Calculated properties

## Ca2Pt3PdZn4 in #21, Ag dopant on a Zn site (site 2 of 3), 1-in-12 replacement
r2SCAN results
average DOS within approximately ±0.4 eV of the Fermi level: 0.268 states/eV per atom

## Pt5Ni3Ge7Si in Pm
r2SCAN results
average DOS within approximately ±0.4 eV of the Fermi level: 0.299 states/eV per atom

## Y6BSe3S2 in #12
HISS results
average DOS within approximately ±0.4 eV of the Fermi level: 0.291 states/eV per atom

## Ti2ZnN in P63/mmc, Pd substituting for Zn, 1 in 8
HSE06 results
average DOS within approximately ±0.4 eV of the Fermi level: 0.358 states/eV per atom

## Ti2Rh in #139, Si dopant on a Ti site, 1-in-18 replacement
HSE06 results
average DOS within approximately ±0.4 eV of the Fermi level: 0.377 states/eV per atom

## Ta5Mo3 in #12, Ti dopant on a Ta site (site 3 of 3), 1-in-15 replacement
r2SCAN results
average DOS within approximately ±0.4 eV of the Fermi level: 0.816 states/eV per atom

## ZrTa3Pt2Ge4 in #8
PBEsol results
average DOS within approximately ±0.4 eV of the Fermi level: 0.389 states/eV per atom
VRH shear modulus G: 38.77 GPa
polycrystalline Young's modulus (Hill): 108.7 GPa
Γ-point frequency of the computational cell's topmost phonon branch: 293.1 cm^-1
Poisson's ratio (Voigt–Reuss–Hill average): 0.402
longitudinal wave velocity of the polycrystalline aggregate: 4.241 km s⁻¹

## PbO2 in Pnma, Te substituting for Pb, 1 in 8
r2SCAN results
average DOS within approximately ±0.4 eV of the Fermi level: 0.119 states/eV per atom

## Zr4Rh4InGa3 in #44
PBEsol results
average DOS within approximately ±0.4 eV of the Fermi level: 0.718 states/eV per atom
VRH shear modulus G: 42.63 GPa
polycrystalline Young's modulus (Hill): 117.1 GPa
Γ-point frequency of the computational cell's topmost phonon branch: 253.3 cm^-1
alloy formation enthalpy from the P-6m2 parent compounds ZrRhGa and ZrRhIn: 7.174 meV atom⁻¹
Poisson's ratio (Voigt–Reuss–Hill average): 0.373

## W3Sn in Pm-3n
r2SCAN-L results
average DOS within approximately ±0.4 eV of the Fermi level: 0.532 states/eV per atom

## La3Pt2CuIn3 in #189
r2SCAN results
average DOS within approximately ±0.4 eV of the Fermi level: 0.556 states/eV per atom

## Li2PdSb in F-43m, neutral Li vacancy (next to 4 Li and 4 Sb), 32-atom cell
r2SCAN results
average DOS within approximately ±0.4 eV of the Fermi level: 0.325 states/eV per atom

## Zr2Fe3Ge in #194
HSE06 results
remark: doubtful: the cells may be in different spin or electronic states, so their differences needn't come from the stated change
average DOS within approximately ±0.4 eV of the Fermi level: 0.510 states/eV per atom
spin polarization near EF: -28.04 %
largest single-site spin moment (m_max): 3.014 μ_B

## Sc2Te in #139, neutral H interstitial, 30-atom supercell
SOGGA results
average DOS within approximately ±0.4 eV of the Fermi level: 0.897 states/eV per atom

## La2YGaN in #123
PBEsol results
average DOS within approximately ±0.4 eV of the Fermi level: 0.524 states/eV per atom

## HfZrCu2Sn4 in #99
PBEsol results
average DOS within approximately ±0.4 eV of the Fermi level: 0.421 states/eV per atom

## NbMoCr4 in F-43m, neutral Mo-on-Cr antisite, 24-atom cell
HSE06 results
average DOS within approximately ±0.4 eV of the Fermi level: 0.833 states/eV per atom

## Nb2WSi3C6 in #156, neutral Nb antisite on the W site, 48-atom supercell
r2SCAN results
average DOS within approximately ±0.4 eV of the Fermi level: 0.239 states/eV per atom

## La2IrPt3Si4 in #115, neutral C interstitial, 40-atom supercell
r2SCAN-L results
average DOS within approximately ±0.4 eV of the Fermi level: 0.446 states/eV per atom

## MnFe4B2P in #69
HISS results
average DOS within approximately ±0.4 eV of the Fermi level: 0.248 states/eV per atom
spin polarization near EF: -26.21 %
largest single-site spin moment (m_max): 3.225 μ_B

## PtCu3 in Pm-3m, Sc substituting for Cu, 1 in 24
HSE06 results
average DOS within approximately ±0.4 eV of the Fermi level: 0.205 states/eV per atom

## MgNi5Te6 in P-31m
r2SCAN results
average DOS within approximately ±0.4 eV of the Fermi level: 0.632 states/eV per atom
VRH shear modulus G: 25.02 GPa
polycrystalline Young's modulus (Hill): 68.57 GPa
Poisson's ratio (Voigt–Reuss–Hill average): 0.371
longitudinal wave velocity of the polycrystalline aggregate: 3.980 km s⁻¹
shear sound speed (polycrystalline): 1.805 km s⁻¹

## SrCaPd2CuGe3 in #1
PBEsol results
average DOS within approximately ±0.4 eV of the Fermi level: 0.557 states/eV per atom
Γ-point frequency of the computational cell's topmost phonon branch: 250.3 cm^-1
alloy formation enthalpy from the Amm2 parent compounds Ca2Pd2CuGe3 and Sr2Pd2CuGe3: 5.244 meV atom⁻¹

## ZrCu2Zn10 in P-1, Cd substituting for Zn (10-fold site), 1 in 20
HSE06 results
average DOS within approximately ±0.4 eV of the Fermi level: 0.246 states/eV per atom